At the hybrid DFT (HSE06) level, Cd₂HgZn₃S₆ [P3m1] shows a calculated direct gap Eg,dir of 1.863 eV. According to PET-OMAD-S (machine-learned potential), CsAlSi [P63/mmc] has a ΔHf of 0.02 eV atom⁻¹. According to AM05, BaLaZn₂Ge₂ [P3̄m1] has a calculated Eg of 0.00 eV. According to DFT-PBEsol, Ge7S5SeTe [R3m] has an average volume per atom of 20.6 Å^3/atom. At the hybrid DFT (HSE06) level, Ru₇Al₂ [P3̄m1] (with the lattice vectors of Fe₇Al₂) shows a density of states within about 0.2 eV of the Fermi energy of 0.375 states/eV per atom, a spin polarisation near the Fermi level of 16.15 % and a highest spin moment of any atom of 1.957 μ_B. At the hybrid DFT (HSE06) level, W₂V₃ [Fmmm] shows an average volume per atom of 14.2 Å^3/atom. According to LDA+SOC, ordered Ga₀.₇₅In₀.₂₅As₀.₅Sb₀.₅ [Pmm2] has a bulk modulus B of 59 GPa. At the PET-OMAD-S (machine-learned potential) level, ordered Ga₀.₇₅Al₀.₂₅P₀.₅As₀.₅ [Fmm2] (shear strain of +3.6% between the [010] and [001] directions) shows a strain-induced change in total energy of 4.656 meV per atom and a tangential stress of 1.918 GPa.